Calculations on silicon diselenide (P2_1/c, No. 14) with r2SCAN+rVV10 yield an exfoliation energy of 14.2 meV/Å², an exfoliation energy of 60 meV/atom, a layer ionisation energy of 6.15 eV and a layer electron affinity of 3.19 eV.
With r2SCAN with HSE06 band edges, we obtain for Pm on Mg's site in MgNb2O6 (Pbcn) (remark: further charges may be stable) a zero phonon line (hole capture at charge 0) of 4.36 eV, a relaxation energy (hole capture at charge 0) of 0.85 eV, a mean phonon energy (hole capture at charge 0) of 80 meV, a lower bound on the Huang Rhys factor (hole capture at charge 0) of 10.6, a classical barrier to nonradiative capture (hole capture at charge 0) of 3.63 eV and an emission peak if radiative (hole capture at charge 0) of 3.51 eV.
Calculations on the (110) Cd4 Se3 Te1 surface (P-43m, No. 215) (top layer Cd2TeSe, then Cd2Se2 and, on the other side, top layer Cd2Se2, then Cd2TeSe) with r2SCAN+rVV10 yield a mean surface energy of 0.43 J/m² and a mean tensile surface stress averaged over directions of 0.3 N/m.
With r2SCAN+rVV10 with HSE06 band edges, we obtain for the Se_{As} defect in As2 O6 S1 (P2_12_12, No. 18) a zero phonon line (electron capture at charge 0) of 3.16 eV, a relaxation energy (electron capture at charge 0) of 1.35 eV, a mean phonon energy (electron capture at charge 0) of 65 meV, a classical barrier to nonradiative capture (electron capture at charge 0) of 0.61 eV, an emission peak if radiative (electron capture at charge 0) of 1.81 eV and an emission width at 300 K (electron capture at charge 0) of 0.76 eV.